PBEsol predicts that ScGa3Al3Sb7 [No. 160] has a calculated bandgap energy of 0.43 eV.
r2SCAN+D3(BJ) gives HfSn4Se10 [No. 164] ((0001) biaxial strain, ε = +1%) a calculated bandgap energy of 0.81 eV.
PBEsol gives NbAg8 [I4/mmm] (remark: without LO-TO splitting) a top zone-centre optical mode of 179 cm^-1.
PBEsol gives ordered Rb1.5K0.5SrPb [No. 6] a density of states N(E) averaged over approximately EF ± 0.2 eV of 0.618 states/eV per atom.